First-principles data

r²SCAN with half a core hole gives the O atom (of those within 4 Å) whose 1s level changes most at an O vacancy (charge +2) in amorphous InGaZnO4 with a low mass density of 4.75 g cm⁻³ (remark: such values missed their lab check; a learned potential made the glass; some sites aren't minima in HSE06; some sites include a lasting rearrangement of the glass) a ⟨E_onset⟩ of the O K edge (mean of 36 sites, σ_abs = 0.25 Mb, broadening 1 eV, aligned to exp. ZnO peak) of 531.67 eV, a min E_onset of the O K edge (36 sites, σ_abs = 0.25 Mb, broadening 1 eV, aligned to exp. ZnO peak) of 529.96 eV, a highest O K-edge XAS onset energy among 36 sites (at a cross section of 0.25 Mb, broadened by 1 eV, aligned to the experimental ZnO peak) of 532.50 eV, a 1σ width of the distribution of O K-edge absorption onset energies over 36 sites of 0.62 eV, a mean O K-edge onset energy of the 3 sites coordinated by 2 Ga and 1 Zn (at a cross section of 0.25 Mb, 1 eV broadening, aligned to the experimental ZnO peak) of 532.20 eV and a mean O K-edge onset energy of the 5 sites coordinated by 2 In and 1 Ga (at a cross section of 0.25 Mb, 1 eV broadening, aligned to the experimental ZnO peak) of 531.21 eV.
r²SCAN with half a core hole predicts that an O atom (neighbours Ga at 1.90 Å (which has 5 O), In at 2.15 Å (6 O), Zn at 2.20 Å (5 O), In at 2.27 Å (5 O)) in amorphous In-Ga-Zn oxide (In:Ga:Zn = 3:2:1) (defect-free, quenched sample 3, 1 eV broadening, energy scale calibrated to ZnO's measured peak) (remark: such values missed their lab check; a learned potential made the glass) has an O K-edge onset energy (σ = 0.25 Mb) of 531.96 eV, a centroid energy of the O K-edge absorption spectrum between 528 and 548 eV of 538.80 eV, a position of the 1st of 4 absorption peaks at the O K edge of 534.3 eV, an O K-edge photoabsorption peak location (no. 2 of 4) of 538.1 eV, a position of the 3rd of 4 oxygen K-edge X-ray absorption peaks of 541.1 eV and a 4th peak energy in O K-XANES (of 4 peaks) of 545.6 eV.
r²SCAN with a full core hole gives an O atom (neighbours Ga at 1.96 Å (which has 5 O), Ga at 1.96 Å (5 O), In at 2.22 Å (5 O)) in amorphous oxide with a metal composition of In:Ga:Zn = 1:4:1 (quenched, defect-free, sample ID 1, 1 eV broadening applied, energy calibrant: measured ZnO peak) (remark: such values missed their lab check; a learned potential made the glass) an O K-edge onset energy (σ = 0.25 Mb) of 531.62 eV, a centroid energy of the O K-edge absorption spectrum between 528 and 548 eV of 538.40 eV, a position of the 1st of 3 absorption peaks at the O K edge of 533.8 eV, an O K-edge photoabsorption peak location (no. 2 of 3) of 537.6 eV and a position of the 3rd of 3 oxygen K-edge X-ray absorption peaks of 538.9 eV.
r²SCAN with half a core hole predicts that an O atom (neighbours Ga at 1.85 Å (which has 4 O), In at 2.14 Å (5 O), In at 2.32 Å (6 O), In at 2.33 Å (6 O)) in a-In-Ga-O (cation ratio In:Ga = 2:1) (quenched, defect-free, sample ID 6, 1 eV broadening applied, energy calibrant: measured ZnO peak) (remark: such values missed their lab check; a learned potential made the glass) has an O K-edge onset energy (σ = 0.25 Mb) of 531.90 eV, a centroid energy of the O K-edge absorption spectrum between 528 and 548 eV of 538.72 eV, a position of the 1st of 3 absorption peaks at the O K edge of 533.4 eV, an O K-edge photoabsorption peak location (no. 2 of 3) of 536.5 eV and a position of the 3rd of 3 oxygen K-edge X-ray absorption peaks of 538.8 eV.
r²SCAN with a full core hole gives the O atom (of those within 4 Å) whose 1s level changes most at an O vacancy (charge +2) in amorphous Ga2O3 (remark: such values missed their lab check; a learned potential made the glass; some sites aren't minima in HSE06; some sites include a lasting rearrangement of the glass) a ⟨E_onset⟩ of the O K edge (mean of 39 sites, σ_abs = 0.25 Mb, broadening 1 eV, aligned to exp. ZnO peak) of 532.61 eV, a min E_onset of the O K edge (39 sites, σ_abs = 0.25 Mb, broadening 1 eV, aligned to exp. ZnO peak) of 530.46 eV, a highest O K-edge XAS onset energy among 39 sites (at a cross section of 0.25 Mb, broadened by 1 eV, aligned to the experimental ZnO peak) of 533.46 eV, a 1σ width of the distribution of O K-edge absorption onset energies over 39 sites of 0.55 eV, a site-averaged O K-edge XANES onset energy (34 sites with 3 Ga nearest neighbors, 0.25 Mb cross-section criterion, 1 eV broadening, energy scale aligned with the measured ZnO peak) of 532.73 eV and a site-averaged O K-edge XANES onset energy (3 sites with 4 Ga nearest neighbors, 0.25 Mb cross-section criterion, 1 eV broadening, energy scale aligned with the measured ZnO peak) of 532.35 eV.
r²SCAN with a full core hole gives an O atom (neighbours Zn at 1.96 Å (which has 3 O), Ga at 2.03 Å (3 O), In at 2.13 Å (5 O), Zn at 2.19 Å (4 O); 2.96 Å from the defect) at an O vacancy (charge 0; the missing O was bonded to 2 In, 1 Ga and 1 Zn; nearest metals Ga at 1.6 Å, In at 1.9 Å, Zn at 2.3 Å, In at 2.7 Å and Ga at 3.0 Å) in amorphous oxide with a metal composition of In:Ga:Zn = 1:1:2 (spectrum broadened by 1 eV, photon energies calibrated using the experimental ZnO peak) (remark: such values missed their lab check; a learned potential made the glass; includes a lasting rearrangement of the glass) an O K-edge onset energy (σ = 0.25 Mb) of 531.51 eV, a centroid energy of the O K-edge absorption spectrum between 528 and 548 eV of 538.33 eV, a position of the 1st of 2 absorption peaks at the O K edge of 532.9 eV and an O K-edge photoabsorption peak location (no. 2 of 2) of 536.5 eV.
LAK with a full core hole on r²SCAN geometries predicts that an O atom (neighbours Ga at 1.85 Å (which has 5 O), Ga at 1.98 Å (5 O), In at 2.23 Å (6 O)) in a-In-Ga-O (cation ratio In:Ga = 1:2) (quenched, defect-free, sample ID 7, 1 eV broadening applied, energy calibrant: measured ZnO peak) (remark: such values missed their lab check; a learned potential made the glass) has an O K-edge onset energy (σ = 0.25 Mb) of 531.72 eV, a centroid energy of the O K-edge absorption spectrum between 528 and 548 eV of 538.78 eV, a position of the 1st of 5 absorption peaks at the O K edge of 533.5 eV, an O K-edge photoabsorption peak location (no. 2 of 5) of 535.0 eV, a position of the 3rd of 5 oxygen K-edge X-ray absorption peaks of 539.0 eV and a 4th peak energy in O K-XANES (of 5 peaks) of 542.5 eV.
LAK with a full core hole on r²SCAN geometries gives an O atom (neighbours Zn at 2.07 Å (which has 4 O), In at 2.16 Å (5 O), In at 2.19 Å (6 O), In at 2.33 Å (6 O)) in a-In-Zn-O (cation ratio In:Zn = 5:1) (quenched, defect-free, sample ID 3, 1 eV broadening applied, energy calibrant: measured ZnO peak) (remark: such values missed their lab check; a learned potential made the glass) an O K-edge onset energy (σ = 0.25 Mb) of 531.69 eV, a centroid energy of the O K-edge absorption spectrum between 528 and 548 eV of 538.00 eV, a position of the 1st of 3 absorption peaks at the O K edge of 533.2 eV, an O K-edge photoabsorption peak location (no. 2 of 3) of 534.6 eV and a position of the 3rd of 3 oxygen K-edge X-ray absorption peaks of 538.8 eV.
LAK with a full core hole on r²SCAN geometries gives an O atom (neighbours Zn at 1.95 Å (which has 4 O), Zn at 2.01 Å (4 O), Zn at 2.02 Å (4 O), In at 2.28 Å (6 O)) in a-In-Zn-O (cation ratio In:Zn = 1:3) (quenched, defect-free, sample ID 5, 1 eV broadening applied, energy calibrant: measured ZnO peak) (remark: such values missed their lab check; a learned potential made the glass) an O K-edge onset energy (σ = 0.25 Mb) of 531.83 eV, a centroid energy of the O K-edge absorption spectrum between 528 and 548 eV of 538.39 eV, a position of the 1st of 3 absorption peaks at the O K edge of 534.0 eV, an O K-edge photoabsorption peak location (no. 2 of 3) of 537.6 eV and a position of the 3rd of 3 oxygen K-edge X-ray absorption peaks of 546.4 eV.
r²SCAN with a full core hole predicts that an O atom (neighbours Ga at 1.98 Å (which has 4 O), Zn at 2.11 Å (4 O), In at 2.12 Å (5 O), Ga at 2.22 Å (5 O); 2.39 Å from the defect) at an O vacancy (charge 0; the missing O was bonded to 3 In and 1 Ga; nearest metals In at 1.5 Å, Ga at 1.8 Å, In at 2.3 Å, In at 2.4 Å and Zn at 3.0 Å) in amorphous In-Ga-Zn oxide (In:Ga:Zn = 3:1:2) (1 eV broadening, energy scale calibrated to ZnO's measured peak) (remark: such values missed their lab check; a learned potential made the glass; it may ionize in a larger cell) has an O K-edge onset energy (σ = 0.25 Mb) of 531.22 eV, a centroid energy of the O K-edge absorption spectrum between 528 and 548 eV of 538.47 eV, a position of the 1st of 3 absorption peaks at the O K edge of 535.2 eV, an O K-edge photoabsorption peak location (no. 2 of 3) of 537.8 eV and a position of the 3rd of 3 oxygen K-edge X-ray absorption peaks of 545.8 eV.
LAK with a full core hole on r²SCAN geometries gives an O atom (neighbours Ga at 1.84 Å (which has 4 O), Zn at 1.95 Å (4 O), Zn at 1.97 Å (5 O), Zn at 2.35 Å (5 O)) in amorphous oxide with a metal composition of In:Ga:Zn = 1:3:6 (quenched, defect-free, sample ID 5, 1 eV broadening applied, energy calibrant: measured ZnO peak) (remark: such values missed their lab check; a learned potential made the glass) an O K-edge onset energy (σ = 0.25 Mb) of 532.48 eV, a centroid energy of the O K-edge absorption spectrum between 528 and 548 eV of 538.38 eV, a position of the 1st of 3 absorption peaks at the O K edge of 534.8 eV, an O K-edge photoabsorption peak location (no. 2 of 3) of 542.7 eV and a position of the 3rd of 3 oxygen K-edge X-ray absorption peaks of 546.2 eV.
r²SCAN with a full core hole predicts that an O atom (neighbours Ga at 1.79 Å (which has 4 O), Ga at 1.93 Å (5 O), In at 2.17 Å (6 O)) in amorphous In-Ga oxide (In:Ga = 1:5) (defect-free, quenched sample 3, rearranged to a lower form, 1 eV broadening, energy scale calibrated to ZnO's measured peak) (remark: such values missed their lab check; a learned potential made the glass) has an O K-edge onset energy (σ = 0.25 Mb) of 532.42 eV, a centroid energy of the O K-edge absorption spectrum between 528 and 548 eV of 538.78 eV, a position of the 1st of 3 absorption peaks at the O K edge of 534.2 eV, an O K-edge photoabsorption peak location (no. 2 of 3) of 538.0 eV and a position of the 3rd of 3 oxygen K-edge X-ray absorption peaks of 541.2 eV.
r²SCAN with a full core hole predicts that an O atom (neighbours In at 2.00 Å (which has 4 O), In at 2.12 Å (6 O), In at 2.16 Å (6 O); 2.0 Å from the defect) at an O vacancy (charge +2; the missing O was bonded to 3 In and 1 Zn; nearest metals In at 2.0 Å, Zn at 2.4 Å, In at 2.5 Å, In at 2.6 Å and Zn at 3.2 Å) in a-In-Zn-O (cation ratio In:Zn = 2:1) (spectrum broadened by 1 eV, photon energies calibrated using the experimental ZnO peak) (remark: such values missed their lab check; a learned potential made the glass) has an O K-edge onset energy (σ = 0.25 Mb) of 530.86 eV, a centroid energy of the O K-edge absorption spectrum between 528 and 548 eV of 538.23 eV, a position of the 1st of 3 absorption peaks at the O K edge of 533.5 eV, an O K-edge photoabsorption peak location (no. 2 of 3) of 536.6 eV and a position of the 3rd of 3 oxygen K-edge X-ray absorption peaks of 538.9 eV.
r²SCAN with half a core hole predicts that an O atom (neighbours Zn at 1.99 Å (which has 4 O), Zn at 2.01 Å (4 O), Zn at 2.05 Å (4 O), In at 2.17 Å (5 O); 2.59 Å from the defect) at an O vacancy (charge +2; the missing O was bonded to 1 In and 3 Zn; nearest metals Zn at 1.9 Å, Zn at 2.3 Å, In at 2.3 Å, Zn at 2.6 Å and Zn at 2.9 Å) in a-In-Zn-O (cation ratio In:Zn = 1:2) (spectrum broadened by 1 eV, photon energies calibrated using the experimental ZnO peak) (remark: such values missed their lab check; a learned potential made the glass) has an O K-edge onset energy (σ = 0.25 Mb) of 531.85 eV, a centroid energy of the O K-edge absorption spectrum between 528 and 548 eV of 538.30 eV, a position of the 1st of 2 absorption peaks at the O K edge of 536.0 eV and an O K-edge photoabsorption peak location (no. 2 of 2) of 545.0 eV.
r²SCAN with half a core hole gives an O atom (neighbours Zn at 1.91 Å (which has 4 O), Zn at 2.00 Å (4 O), Zn at 2.01 Å (4 O), In at 2.13 Å (4 O); 2.89 Å from the defect) at an O vacancy (charge 0; the missing O was bonded to 1 In and 2 Zn; nearest metals Zn at 1.4 Å, Zn at 1.7 Å, In at 1.9 Å, Zn at 3.4 Å and Zn at 3.5 Å) in amorphous In-Zn oxide (In:Zn = 1:1) (1 eV broadening, energy scale calibrated to ZnO's measured peak) (remark: such values missed their lab check; a learned potential made the glass) an O K-edge onset energy (σ = 0.25 Mb) of 531.99 eV, a centroid energy of the O K-edge absorption spectrum between 528 and 548 eV of 538.84 eV, a position of the 1st of 2 absorption peaks at the O K edge of 534.8 eV and an O K-edge photoabsorption peak location (no. 2 of 2) of 537.5 eV.
LAK with a full core hole on r²SCAN geometries gives the O atom (of those within 4 Å) whose 1s level changes most at an O vacancy (charge 0) in amorphous oxide with a metal composition of In:Ga:Zn = 1:3:2 (remark: such values missed their lab check; a learned potential made the glass; some sites include a lasting rearrangement of the glass) a ⟨E_onset⟩ of the O K edge (mean of 32 sites, σ_abs = 0.25 Mb, broadening 1 eV, aligned to exp. ZnO peak) of 532.18 eV, a min E_onset of the O K edge (32 sites, σ_abs = 0.25 Mb, broadening 1 eV, aligned to exp. ZnO peak) of 531.41 eV, a highest O K-edge XAS onset energy among 32 sites (at a cross section of 0.25 Mb, broadened by 1 eV, aligned to the experimental ZnO peak) of 532.90 eV, a 1σ width of the distribution of O K-edge absorption onset energies over 32 sites of 0.38 eV, a mean O K-edge onset energy of the 10 sites coordinated by 2 Ga and 1 Zn (at a cross section of 0.25 Mb, 1 eV broadening, aligned to the experimental ZnO peak) of 532.27 eV and a mean O K-edge onset energy of the 5 sites coordinated by 1 Ga and 3 Zn (at a cross section of 0.25 Mb, 1 eV broadening, aligned to the experimental ZnO peak) of 532.02 eV.
r²SCAN with a full core hole predicts that an O atom (neighbours Ga at 1.95 Å (which has 6 O), In at 2.00 Å (4 O), In at 2.08 Å (5 O)) in a-In-Ga-O (cation ratio In:Ga = 3:1) (quenched, defect-free, sample ID 5, 1 eV broadening applied, energy calibrant: measured ZnO peak) (remark: such values missed their lab check; a learned potential made the glass) has an O K-edge onset energy (σ = 0.25 Mb) of 531.22 eV, a centroid energy of the O K-edge absorption spectrum between 528 and 548 eV of 538.61 eV, a position of the 1st of 5 absorption peaks at the O K edge of 532.4 eV, an O K-edge photoabsorption peak location (no. 2 of 5) of 535.2 eV, a position of the 3rd of 5 oxygen K-edge X-ray absorption peaks of 538.5 eV and a 4th peak energy in O K-XANES (of 5 peaks) of 540.4 eV.
r²SCAN with half a core hole gives an O atom (of a hydroxyl; neighbours In at 2.17 Å (which has 5 O), In at 2.37 Å (6 O), In at 2.55 Å (6 O); H at 0.993 Å; 0.99 Å from the defect) at interstitial H (charge +1; as a hydroxyl; nearest metals In at 2.4 Å, Zn at 2.6 Å, In at 2.6 Å, In at 2.9 Å and Ga at 3.0 Å) in amorphous oxide with a metal composition of In:Ga:Zn = 3:1:1 (spectrum broadened by 1 eV, photon energies calibrated using the experimental ZnO peak) (remark: such values missed their lab check; a learned potential made the glass) an O K-edge onset energy (σ = 0.25 Mb) of 532.63 eV, a centroid energy of the O K-edge absorption spectrum between 528 and 548 eV of 539.69 eV, a position of the 1st of 5 absorption peaks at the O K edge of 536.7 eV, an O K-edge photoabsorption peak location (no. 2 of 5) of 538.8 eV, a position of the 3rd of 5 oxygen K-edge X-ray absorption peaks of 540.0 eV and a 4th peak energy in O K-XANES (of 5 peaks) of 541.7 eV.
r²SCAN with half a core hole predicts that an O atom (of a hydroxyl; neighbours Zn at 1.97 Å (which has 4 O), Zn at 2.01 Å (4 O), Zn at 2.02 Å (4 O); H at 1.032 Å; 1.03 Å from the defect) at interstitial H (charge +1; as a hydroxyl; nearest metals Zn at 2.3 Å, Zn at 2.3 Å, Zn at 2.6 Å, Zn at 2.6 Å and Zn at 2.7 Å) in a-In-Zn-O (cation ratio In:Zn = 1:5) (spectrum broadened by 1 eV, photon energies calibrated using the experimental ZnO peak) (remark: such values missed their lab check; a learned potential made the glass) has an O K-edge onset energy (σ = 0.25 Mb) of 533.69 eV, a centroid energy of the O K-edge absorption spectrum between 528 and 548 eV of 540.49 eV, a position of the 1st of 2 absorption peaks at the O K edge of 538.7 eV and an O K-edge photoabsorption peak location (no. 2 of 2) of 542.0 eV.
LAK with a full core hole on r²SCAN geometries predicts that an O atom (of a hydroxyl; neighbours Ga at 2.04 Å (which has 5 O), Zn at 2.17 Å (6 O), In at 2.36 Å (5 O); H at 0.972 Å; 0.97 Å from the defect) at interstitial H (charge +1; as a hydroxyl; nearest metals Ga at 2.5 Å, In at 2.5 Å, Ga at 2.8 Å, Zn at 2.9 Å and In at 2.9 Å) in amorphous oxide with a metal composition of In:Ga:Zn = 2:1:3 (spectrum broadened by 1 eV, photon energies calibrated using the experimental ZnO peak) (remark: such values missed their lab check; a learned potential made the glass) has an O K-edge onset energy (σ = 0.25 Mb) of 533.42 eV, a centroid energy of the O K-edge absorption spectrum between 528 and 548 eV of 539.22 eV, a position of the 1st of 3 absorption peaks at the O K edge of 534.9 eV, an O K-edge photoabsorption peak location (no. 2 of 3) of 537.1 eV and a position of the 3rd of 3 oxygen K-edge X-ray absorption peaks of 540.6 eV.
r²SCAN with a full core hole gives an O atom (neighbours Ga at 1.83 Å (which has 4 O), Ga at 1.88 Å (5 O), Ga at 1.91 Å (4 O); 3.2 Å from the defect) at an O vacancy (charge 0; the missing O was bonded to 2 Ga and 1 Zn; nearest metals Ga at 1.5 Å, Ga at 1.6 Å, Zn at 3.3 Å, Ga at 3.3 Å and Ga at 3.5 Å) in a-Ga-Zn-O (cation ratio Ga:Zn = 2:1) (spectrum broadened by 1 eV, photon energies calibrated using the experimental ZnO peak) (remark: such values missed their lab check; a learned potential made the glass) an O K-edge onset energy (σ = 0.25 Mb) of 532.98 eV, a centroid energy of the O K-edge absorption spectrum between 528 and 548 eV of 539.26 eV, a position of the 1st of 2 absorption peaks at the O K edge of 534.6 eV and an O K-edge photoabsorption peak location (no. 2 of 2) of 538.0 eV.
r²SCAN with half a core hole predicts that the mean spectrum of 8 random O atoms in amorphous In-Ga-Zn oxide (In:Ga:Zn = 2:3:1) (defect-free, quenched sample 2, 1 eV broadening, energy scale calibrated to ZnO's measured peak) (remark: such values missed their lab check; a learned potential made the glass) has an O K-edge onset energy (σ = 0.25 Mb) of 531.98 eV, a centroid energy of the O K-edge absorption spectrum between 528 and 548 eV of 538.83 eV, a position of the 1st of 2 absorption peaks at the O K edge of 534.5 eV and an O K-edge photoabsorption peak location (no. 2 of 2) of 537.6 eV.
r²SCAN with a full core hole predicts that an O atom (neighbours Ga at 1.81 Å (which has 4 O), Zn at 1.98 Å (4 O), In at 2.06 Å (5 O)) in amorphous oxide with a metal composition of In:Ga:Zn = 1:2:1 (quenched, defect-free, sample ID 5, 1 eV broadening applied, energy calibrant: measured ZnO peak) (remark: such values missed their lab check; a learned potential made the glass) has an O K-edge onset energy (σ = 0.25 Mb) of 531.64 eV, a centroid energy of the O K-edge absorption spectrum between 528 and 548 eV of 538.61 eV, a position of the 1st of 3 absorption peaks at the O K edge of 535.2 eV, an O K-edge photoabsorption peak location (no. 2 of 3) of 537.5 eV and a position of the 3rd of 3 oxygen K-edge X-ray absorption peaks of 545.8 eV.
LAK with a full core hole on r²SCAN geometries predicts that an O atom (neighbours Ga at 1.90 Å (which has 5 O), Zn at 2.05 Å (4 O), Zn at 2.06 Å (4 O), In at 2.16 Å (7 O)) in amorphous oxide with a metal composition of In:Ga:Zn = 4:1:1 (quenched, defect-free, sample ID 6, 1 eV broadening applied, energy calibrant: measured ZnO peak) (remark: such values missed their lab check; a learned potential made the glass) has an O K-edge onset energy (σ = 0.25 Mb) of 532.01 eV, a centroid energy of the O K-edge absorption spectrum between 528 and 548 eV of 538.63 eV, a position of the 1st of 5 absorption peaks at the O K edge of 533.5 eV, an O K-edge photoabsorption peak location (no. 2 of 5) of 536.0 eV, a position of the 3rd of 5 oxygen K-edge X-ray absorption peaks of 539.3 eV and a 4th peak energy in O K-XANES (of 5 peaks) of 541.7 eV.